C₁₄H₆S₄ (space group C2/c, monoclinic); r²SCAN+rVV10; avg. Bader charge (C): -0.10 e; avg. Bader charge (H): 0.09 e; avg. Bader charge (S): 0.23 e
Ga₆Pt₇Sc₄ (space group Im3̄m, cubic); r2SCAN; avg. Bader charge (Sc): 1.70 e; avg. Bader charge (Pt): -1.26 e; avg. Bader charge (Ga): 0.34 e
AlCsK₂O₃ (space group C2/m, monoclinic); r2SCAN; avg. Bader charge (Cs): 0.80 e; avg. Bader charge (K): 0.81 e; avg. Bader charge (Al): 2.52 e; avg. Bader charge (O): -1.65 e
RuSc₂Sn₂ (space group C2/m, monoclinic); r2SCAN; avg. Bader charge (Sc): 1.53 e; avg. Bader charge (Ru): -1.53 e; avg. Bader charge (Sn): -0.76 e
C15H18F2O4 (space group P21); r²SCAN+rVV10; avg. Bader charge (C): 0.27 e; avg. Bader charge (H): 0.11 e; avg. Bader charge (O): -1.15 e; avg. Bader charge (F): -0.68 e
O₈Ra₃Ti₃ (space group P1̄, triclinic); r²SCAN+U; avg. Bader charge (Ra): 1.55 e; avg. Bader charge (Ti): 2.07 e; avg. Bader charge (O): -1.36 e
K3Pr2DyS6 (space group C2/m); r²SCAN+rVV10; avg. Bader charge (K): 0.81 e; avg. Bader charge (Pr): 1.97 e; avg. Bader charge (Dy): 1.97 e; avg. Bader charge (S): -1.39 e
Nb₅Si₄ (space group P6₃/mcm, hexagonal); r2SCAN; avg. Bader charge (Nb): 0.83 e; avg. Bader charge (Si): -1.04 e
scandium disilicide (ScSi₂) (space group C2/m, monoclinic); r2SCAN; avg. Bader charge (Sc): 1.47 e; avg. Bader charge (Si): -0.74 e
Mo5CrSi2 (space group P-4m2); r2SCAN; avg. Bader charge (Mo): 0.16 e; avg. Bader charge (Cr): 0.50 e; avg. Bader charge (Si): -0.65 e
CuPd₈Pt₂ (space group C2/m, monoclinic); r2SCAN; avg. Bader charge (Pd): 0.00 e; avg. Bader charge (Pt): -0.17 e; avg. Bader charge (Cu): 0.30 e
Cs2U2TiS6 (space group C2/m); r²SCAN+rVV10; avg. Bader charge (Cs): 0.81 e; avg. Bader charge (U): 2.02 e; avg. Bader charge (Ti): 1.69 e; avg. Bader charge (S): -1.22 e
BiNi₄O₈ (space group R3̄, rhombohedral); r²SCAN+U; avg. Bader charge (Bi): 2.50 e; avg. Bader charge (Ni): 1.42 e; avg. Bader charge (O): -1.02 e
BRu₂Si₂Y₂ (space group C2/m, monoclinic); r2SCAN; avg. Bader charge (Y): 1.74 e; avg. Bader charge (Ru): -1.22 e; avg. Bader charge (Si): -0.25 e; avg. Bader charge (B): -0.55 e
Ba₂PPd₆Sn (space group R3̄m, rhombohedral); r2SCAN; avg. Bader charge (Ba): 1.34 e; avg. Bader charge (Pd): -0.47 e; avg. Bader charge (Sn): 0.30 e; avg. Bader charge (P): -0.18 e
Al₇Cr₂Zn₂ (space group C2/m, monoclinic); r2SCAN; avg. Bader charge (Cr): -0.89 e; avg. Bader charge (Zn): -1.25 e; avg. Bader charge (Al): 0.61 e
CsFeMo₂O₈ (space group P3̄m1, trigonal); r²SCAN+U; avg. Bader charge (Cs): 0.91 e; avg. Bader charge (Fe): 2.07 e; avg. Bader charge (Mo): 2.77 e; avg. Bader charge (O): -1.06 e
Ir₄RhSc₅ (space group P4/mmm, tetragonal); r2SCAN; avg. Bader charge (Sc): 1.62 e; avg. Bader charge (Rh): -1.47 e; avg. Bader charge (Ir): -1.66 e
TiWGe (space group Pnma); r2SCAN; avg. Bader charge (Ti): 1.32 e; avg. Bader charge (W): -0.15 e; avg. Bader charge (Ge): -1.17 e
Gd3Co11B4 (space group P6/mmm); r2SCAN; avg. Bader charge (Gd): 1.46 e; avg. Bader charge (Co): -0.21 e; avg. Bader charge (B): -0.51 e
Li2Ba2Pb7(P4O13)2(P2O7)2 (space group P-1); r2SCAN; avg. Bader charge (Li): 0.91 e; avg. Bader charge (Ba): 1.71 e; avg. Bader charge (Pb): 1.56 e; avg. Bader charge (P): 3.86 e; avg. Bader charge (O): -1.56 e
P₄S₃Sc₈ (space group C2/m, monoclinic); r2SCAN; avg. Bader charge (Sc): 1.55 e; avg. Bader charge (P): -1.91 e; avg. Bader charge (S): -1.58 e
FePt₃Ti (space group C2/c, monoclinic); r2SCAN; avg. Bader charge (Ti): 1.62 e; avg. Bader charge (Fe): 0.69 e; avg. Bader charge (Pt): -0.77 e
BiSc₄Se₂Te (space group P2/m, monoclinic); r2SCAN; avg. Bader charge (Bi): -1.53 e; avg. Bader charge (Sc): 1.55 e; avg. Bader charge (Te): -1.38 e; avg. Bader charge (Se): -1.65 e
AgMnOTe (space group P4/nmm, tetragonal); r2SCAN; avg. Bader charge (Ag): 0.21 e; avg. Bader charge (Mn): 1.51 e; avg. Bader charge (O): -1.31 e; avg. Bader charge (Te): -0.41 e
C₅H₃AgBrNO₃S (space group C2/c, monoclinic); r²SCAN+rVV10; avg. Bader charge (Ag): 0.69 e; avg. Bader charge (C): 0.19 e; avg. Bader charge (O): -1.38 e; avg. Bader charge (N): -1.28 e; avg. Bader charge (H): 0.13 e; avg. Bader charge (S): 3.42 e
Cl₆LiSc₂ (space group R3, rhombohedral); r2SCAN; avg. Bader charge (Li): 0.92 e; avg. Bader charge (Sc): 1.82 e; avg. Bader charge (Cl): -0.76 e
CaMg₅Sb₄ (space group P3̄m1, trigonal); r²SCAN+rVV10; avg. Bader charge (Ca): 1.44 e; avg. Bader charge (Mg): 1.57 e; avg. Bader charge (Sb): -2.32 e
beta-BaMo₂O₉Te; r2SCAN; avg. Bader charge (Ba): 1.72 e; avg. Bader charge (Mo): 2.80 e; avg. Bader charge (Te): 2.45 e; avg. Bader charge (O): -1.08 e
Au₂Cs₂Te₄Ti (space group C222, orthorhombic); r²SCAN+rVV10; avg. Bader charge (Cs): 0.77 e; avg. Bader charge (Au): -0.36 e; avg. Bader charge (Ti): 1.48 e; avg. Bader charge (Te): -0.57 e
Al₂La₃ (space group P4/mbm, tetragonal); r2SCAN; avg. Bader charge (La): 0.92 e; avg. Bader charge (Al): -1.38 e
Cl₆InPaRb (space group P3̄1c, trigonal); r²SCAN+rVV10; avg. Bader charge (Rb): 0.88 e; avg. Bader charge (In): 0.85 e; avg. Bader charge (Pa): 2.49 e; avg. Bader charge (Cl): -0.70 e